r2SCAN run on Zr3O2 (R-3c) finished: V/N = 14.4 Å³/atom
HSE06 run on Ca2YAgSe4 (P2/m), neutral silver vacancy, 32-site supercell finished: calculated gap between the highest occupied and lowest unoccupied levels = 0.000 eV
GAM run on CoPd3 (11-20) surface (R-3m), d_slab = 4.0 Å finished: magnetic moment = 0.77 Bohr magnetons per atom
vdW-DF-cx run on SrCo4Ge6, (001) film, ~8 Å thick, indexed on the ordered crystal's axes (remark: doubtful: the gap is so narrow that the bands may be crossed or inverted) finished: calculated bandgap energy = 0.04 eV
PET-OMat-S (machine-learned potential) run on chalcopyrite CuAlS2 (I-42d) finished: enthalpy of formation = -0.82 eV atom⁻¹
rev-vdW-DF2 run on ZrSHCl (R3m), neutral chlorine vacancy, relative to the pure elements, supercell of 28 atoms finished: formation energy = 3.78 eV
r2SCAN run on MnCoNi2 (P4/mmm), V substituting for Mn, 1 in 8 (remark: doubtful) finished: density of states N(E) averaged over approximately EF ± 0.4 eV = 0.646 states/eV per atom, spin polarization near EF = -37.52 %, net spin magnetic moment per cell = 46.86 μB, max. atomic spin moment ms = 3.596 μB
PBEsol run on Ti3Pt (Pm-3n), yttrium substitutional on platinum, 25% Y substitution (remark: doubtful: the average over energy may be far from the value at the Fermi level itself, and can even change the other way) finished: density of states N(E) averaged over approximately EF ± 0.4 eV = 1.318 states/eV per atom
r2SCAN-L run on Sn4SbAs2 (101) surface (I-42m), d_slab = 15.7 Å (remark: doubtful: it includes the strain energy of another functional's geometry) finished: surface formation energy = 0.41 J/m²
LDA run on Sc4PAsSb2 (P2/m), selenium substitutional on arsenic, substituted fraction x = 1/4 (remark: doubtful: it includes the strain energy of another functional's geometry) finished: substitution energy E_sub = -0.91 eV
r2SCAN run on tetragonal U3Si (101) surface, d_slab = 7.3 Å finished: ⟨dNN⟩ = 2.692 angstrom, extent of the slab's atomic coordinates along the surface normal = 4.987 angstrom, separation of the closest pair of atoms = 2.574 angstrom
optB86b-vdW run on W2SnS4Se2 (P1), Te substituting for S (site 4 of 4), 1 in 16 finished: calculated largest spacing between adjacent energy levels near the Fermi level = 0.358 eV, calculated gap between the highest occupied and lowest unoccupied levels = 0.358 eV
r2SCAN run on In3P2Sb (Cm), tin substitutional on indium (site 1 of 6), substituted fraction x = 1/18 finished: calculated gap between the highest occupied and lowest unoccupied levels = 0.000 eV
r2SCAN run on Ca2IrPt3Si4 (C222), titanium substitutional on calcium, substituted fraction x = 1/6 finished: lattice parameter a = 5.751 angstrom, length of lattice vector b = 5.746 angstrom, length of lattice vector c = 10.14 angstrom, average bond length at the dopant site (16 nearest neighbors) = 3.152 angstrom, ΔV_atom/V_atom = -1.640 %
r2SCAN run on SrPd2InSi (P4/nmm), neutral strontium vacancy, relative to the pure elements, supercell of 30 atoms finished: formation energy = 3.38 eV
HSE06 run on Y6PtIn2 (P-62m), hafnium substitutional on yttrium (14-fold site), substituted fraction x = 1/18 finished: substitution energy E_sub = 0.51 eV
PBEsol run on SnGe13 (Imm2), neutral germanium vacancy (site 1 of 7), 28-site supercell finished: density of states N(E) averaged over approximately EF ± 0.4 eV = 0.186 states/eV per atom
HSE06 run on MgNiO2 (Pmmm), copper substitutional on nickel, substituted fraction x = 1/8 finished: substitution energy E_sub = 2.05 eV
r2SCAN run on Ni2Ge (P63/mmc), Mn substituting for Ge, 25% Mn finished: density of states N(E) averaged over approximately EF ± 0.4 eV = 0.606 states/eV per atom, spin polarization near EF = -11.20 %, net spin magnetic moment per cell = 5.228 μB, max. atomic spin moment ms = 3.705 μB
r2SCAN run on Pd3Te2 (010) surface (Ibam), d_slab = 21.9 Å finished: surface formation energy = 0.40 J/m²
HSE06 run on Ta3Mo4 (R-3m), (0001) surface, 13.0 Å film (remark: doubtful: it includes the strain energy of another functional's geometry) finished: surface formation energy = 3.88 J/m²
r2SCAN run on Ti4Fe3Ni (Pmmm), zirconium substitutional on titanium (next to 8 Fe), substituted fraction x = 1/16 finished: density of states N(E) averaged over approximately EF ± 0.4 eV = 0.732 states/eV per atom
HSE06 run on HfCo6Ga5 (010) surface (Cmmm), d_slab = 6.1 Å finished: magnetic moment = 0.74 Bohr magnetons per atom
HSE12 run on Nb2CN (Cmc2_1), neutral niobium vacancy, 32-site supercell finished: density of states N(E) averaged over approximately EF ± 0.4 eV = 0.309 states/eV per atom
HSE06 run on La2Zn2CdGa2 (C2/m) finished: calculated bandgap energy = 0.00 eV
r2SCAN+D3(BJ) run on Sc4AsS2 (P2_1/m), silicon substitutional on arsenic, substituted fraction x = 1/4 finished: substitution energy E_sub = 1.29 eV
HSE06 run on CuMnGaS3 (P1) finished: calculated largest spacing between adjacent energy levels near the Fermi level = 2.156 eV, calculated gap between the highest occupied and lowest unoccupied levels = 2.156 eV, max. atomic spin moment ms = 4.285 μB
HSE06 run on Ag2GaBS4 (100) surface (I-4), d_slab = 5.5 Å finished: calculated bandgap energy = 2.58 eV
HSE06 run on Fe2Co3Pd3 (P3m1), (11-20) surface, 5.3 Å film finished: density of states N(E) averaged over approximately EF ± 0.2 eV = 0.238 states/eV per atom, spin polarization near EF = 5.25 %, max. atomic spin moment ms = 3.399 μB
MACE-MPA-0 (machine-learned potential) run on PtGaSi (101) surface (P4/nmm), d_slab = 10.1 Å finished: surface formation energy = 0.83 J/m²
PBEsol run on Al2VO5 (001) surface (Cmcm), d_slab = 4.8 Å finished: magnetic moment = 0.12 Bohr magnetons per atom
r2SCAN run on Ir2Pt2Ni3 (C2/m) finished: magnetic moment = 0.58 Bohr magnetons per atom